Simulation summary

We ran BEEF-vdW on Mg2ZnO3 (Cmc21) and found that its mixing enthalpy with respect to P63mc ZnO and P63mc MgO is -5.686 meV atom⁻¹.
We ran HSE06 on Mg₅ZnO₆ (P31m) (remark: doubtful: it includes the strain energy of another functional's geometry) and found that its mixing enthalpy with respect to P63mc ZnO and P63mc MgO is -3.047 meV atom⁻¹.